Computed values

crystal & symmetry & case & theory & remark & planar fault energy [mJ/m²] \\
\hline
RhAl & Pm-3m & antiphase boundary on (110), with a shift of 1/2[1-11], after sliding sideways from the ideal structure, under 3% compressive strain along the plane's normal, counting the work against that constant stress & LDA on r2SCAN geometries & the same calculation in r2SCAN missed its lab check & 932 \\
Pt & Fm$\bar{3}$m & (111) CTB, 3% compressive strain normal to the plane, including the work done against the constant normal stress & PBEsol on r2SCAN geometries & not checked against measurements & 197 \\